DFT results

scalar-relativistic r2SCAN predicts that the palladium–lanthanum neutral-atom pair in isolation (lowest-energy electronic solution found) has an E(next) − E(lowest) for the electron configurations found at R = 0.35 Å of 0.98 eV, an E(next) − E(lowest) for the electron configurations found at R = 0.45 Å of 0.26 eV, an E(next) − E(lowest) for the electron configurations found at R = 0.6 Å of 0.62 eV, an E(next) − E(lowest) for the electron configurations found at R = 0.7 Å of 0.02 eV, an E(next) − E(lowest) for the electron configurations found at R = 0.8 Å of 0.04 eV and an E(next) − E(lowest) for the electron configurations found at R = 0.9 Å of 0.08 eV.
scalar-relativistic r2SCAN gives the nitrogen–titanium neutral-atom pair in isolation (lowest-energy electronic solution found) an E(next) − E(lowest) for the electron configurations found at R = 1.2 Å of 0.94 eV, an E(next) − E(lowest) for the electron configurations found at R = 1.3 Å of 0.90 eV and an E(next) − E(lowest) for the electron configurations found at R = 1.4 Å of 0.78 eV.